Computed values

trigonal SnZnTe2 (P3m1) was studied in rev-vdW-DF2, where its VRH shear modulus G equals 11.39 GPa, its Hill-averaged Young's modulus equals 29.35 GPa, its c11 equals 55.00 GPa, its c12 equals 22.62 GPa, its c13 equals 10.96 GPa and its c33 equals 26.87 GPa. Within PET-OMat-S (machine-learned potential), orthorhombic In2AlNAs2 (Imm2) is found to have a VRH shear modulus G of 13.35 GPa, a Hill-averaged Young's modulus of 37.73 GPa, a Poisson's ratio ν_H in the Hill approximation of 0.413, an empirical-model Hv of 2.016 GPa, a longitudinal wave velocity of the polycrystalline aggregate of 4.123 km/s and a polycrystalline shear wave velocity of 1.585 km/s.